We ran DFT (r2SCAN) on Ga<sub>2</sub>MgSiN<sub>4</sub> (space group I-42m, No. 121) (under 9 GPa pressure) (remark: without LO-TO splitting) and found that its ω<sub>max</sub>(Γ) is 848 cm⁻¹.
When Zr<sub>2</sub>S<sub>3</sub>Se (space group Pm, No. 6) is calculated with vdW-DF3-opt1, the average volume per atom is 22.8 A^3/atom.